DFT results

Cd3Hg3S4Se2 (space group P3m1) | PET-OMAD-S+D3(BJ) (machine-learned potential) | ΔE_f -0.40 eV/atom
BaMg2S3 (space group Immm) | GGA-PBEsol | orientationally averaged refractive index in the long-wavelength limit 2.287
ordered WGe0.5Si1.5 (space group Cm) | MACE-MPA-0 (machine-learned potential) | bulk modulus B_0 273 GPa
CsK2YNb2O8 (space group P-3m1) | r2SCAN+D3(BJ) | max. Γ phonon freq. (computed cell) 896.0 1/cm
WTiZrSnS8 (space group P-1) | GGA-PBEsol | transverse acoustic velocity v_T in polycrystalline form 2.384 km/s | θ_D from elastic constants 283.5 K
CuAl3N2S2 (space group P-4m2) | HISS | average electron effective mass 0.69 m0
La2In2TeSe3 (space group Pm) | r²SCAN | mean first-shell distance ⟨R⟩ for the In site 2.809 Å
HfSc3Co2 (space group Fmm2) | GGA-PBEsol | electronic DOS in a window of about ±0.4 eV centered on the Fermi energy 1.148 states/eV per atom | max. Γ phonon freq. (computed cell) 247.8 1/cm | excess enthalpy over a mechanical mixture of I4/mcm Sc2Co and I4/mcm Hf2Co 18.49 meV atom⁻¹